## Co₃Ni₂Cu₅ [P3m1, trigonal]
MS0 results
N(E) within ~0.4 eV of EF: 0.594 states/eV per atom
spin polarization near the Fermi level: -42.53 %
max. atomic spin moment ms: 1.930 Bohr magnetons

## BaCdAsF [P4/nmm, tetragonal], (100)-oriented surface, 6.6 Å thick film
WC results
EA: 2.67 eV

## Sc3Al3N2O6 [C2/m], Sn substituting for Sc (4-fold site), 1 in 6
r2SCAN+rVV10 results
remark: doubtful: the moment doesn't fit the electron count, so bands are partly filled on this k-mesh
total spin magnetic moment of the cell: 0.875 Bohr magnetons
max. atomic spin moment ms: 0.141 Bohr magnetons

## Ca₂ZrO₄ [Pbam, orthorhombic], (010)-oriented surface, 4.9 Å thick film
HSEsol results
ionization potential: 5.81 eV